Formula & Space group & System & Functional & Remark & Result \\
\hline
Ta2AlO6 & P42/mnm & (001) surface, 4.5 Å film & r2SCAN+SOC & doubtful: it includes the strain energy of another functional's geometry & surface energy 2.87 J/m² \\
tetragonal CaGa$_{2}$Al$_{2}$ & No. 129 & (100) slab, 8.6-Å-thick slab & rVV10 & doubtful: it includes the strain energy of another functional's geometry & surface energy 0.79 J/m² \\
Ir3Rh & - & (111) film, about 9 Å thick, with Co for the outermost Rh & PBEsol & - & density of states within about 0.2 eV of the Fermi level 1.147 states/eV per atom; spin polarisation near the Fermi level 4.89 %; largest spin moment on one atom 1.373 μB \\
tetragonal MgSc$_{4}$Ag$_{5}$ & No. 123 & neutral V$_\text{Ag}$ (site 2 of 3), pure-element reservoirs, 40-atom supercell & PBEsol & - & formation energy 1.29 eV \\
monoclinic K$_{2}$CdCl$_{4}$ & No. 12 & (100) slab, 17.2-Å-thick slab & r2SCAN-L & - & electron affinity 2.08 eV \\
chalcopyrite CdSiAs$_{2}$ & - & Ru$_\text{Cd}$, 1 out of 10 & r2SCAN & - & net spin moment of the cell 2 μB; largest spin moment on one atom 1.153 μB \\
orthorhombic Ti$_{2}$ZnAl$_{3}$ & No. 65 & (100) slab, 7.7-Å-thick slab & PET-MAD-S 1.6 (machine-learned potential) & - & surface energy 2.01 J/m² \\
tetragonal CoGa$_{3}$ & No. 136 & (100) slab, 15.5-Å-thick slab & MS2 & - & density of states within about 0.2 eV of the Fermi level 0.460 states/eV per atom \\
rhombohedral AgCu$_{8}$ & No. 148 & (10-11) slab, 3.8-Å-thick slab & r2SCAN & - & mean distance to the nearest neighbour 2.444 Å; distance between the film's outermost nuclei 3.053 Å; shortest distance between two atoms 2.401 Å \\
InGa2As2Sb & Cm & (010) surface, 6.3 Å film & WC & doubtful: it includes the strain energy of another functional's geometry & surface energy 0.63 J/m² \\
orthorhombic ordered Cd$_{0.2}$Zn$_{0.8}$S$_{0.6}$Te$_{0.4}$ & No. 44 & (010) slab, 8.1-Å-thick slab & HISS+SOC & - & calculated band gap 2.12 eV \\
hexagonal Ti$_{4}$InGeN$_{2}$ & No. 187 & (11-20) slab, 6.0-Å-thick slab & r2SCAN & - & work function 3.63 eV \\
TlSbF6 & C2/m & (100) surface, 15.3 Å film & LDA & doubtful: it includes the strain energy of another functional's geometry & surface energy 0.10 J/m² \\
Au2Ag7Ga2 & C2/m & (010) surface, 12.0 Å film & HSE06 & doubtful: it includes the strain energy of another functional's geometry & surface energy 1.05 J/m² \\
tetragonal Ti$_{5}$WZn$_{2}$ & No. 139 & Nb$_\text{Ti}$ (next to 8 Ti, 2 W and 4 Zn), 1 out of 20 & HSE06 & - & density of states within about 0.4 eV of the Fermi level 0.830 states/eV per atom \\
KCrO2 & C2/m & - & PBEsol & - & largest spin moment on one atom 2.708 μB \\